First-principles data

* W2MoO9 (space group Cmmm): HSE06@PBE computed smallest direct gap 2.583 eV